TASK predicts that a missing silicon atom near the interface of pseudomorphic Si0.5Ge0.5 on Si(001) (0.7 Å into the Si from interface 1, at a site bonded to 1 Ge + 3 Si) (remark: one site in one model; one charge is only metastable; the same calculation in HSE06 missed its lab check) has a transition level above valence band of Si0.5Ge0.5 (+2/+1) of -0.50 eV.
HSE predicts that interstitial H near the interface of SiO2 on Si0.5Ge0.5(001) strained to Si (d = 2.1 Å from interface 1 into Si0.5Ge0.5, q = +1: 2 Si neighbours, q = -1: 1 Si neighbours) (remark: one site in one model; its depth differs with its charge; this method missed its lab check) has a transition level above valence band of Si0.5Ge0.5 (+1/-1) of 0.28 eV, a transition level below conduction band of Si0.5Ge0.5 (+1/-1) of 0.46 eV, a transition level above valence band of amorphous SiO2 (+1/-1) of 4.26 eV and a transition level below conduction band of amorphous SiO2 (+1/-1) of 3.21 eV.
HSE predicts that a Si dangling bond with back-bonds to two Si and one Ge near the interface between the HfO2/SiO2 bilayer and Si0.5Ge0.5(001) pseudomorphic to Si (in Si0.5Ge0.5, 0.6 Å from interface 4 (lower (001) face of Si0.5Ge0.5, against SiO2)) (remark: one site in one model; one charge is only metastable; this method failed its lab check on Si and SiC) has a transition level above valence band of Si0.5Ge0.5 (+1/0) of -0.37 eV, a transition level below conduction band of Si0.5Ge0.5 (+1/0) of 1.11 eV, a transition level above valence band of amorphous HfO2 (+1/0) of 3.37 eV, a transition level below conduction band of amorphous HfO2 (+1/0) of 2.19 eV, a transition level above valence band of amorphous SiO2 (+1/0) of 3.92 eV and a transition level below conduction band of amorphous SiO2 (+1/0) of 3.55 eV.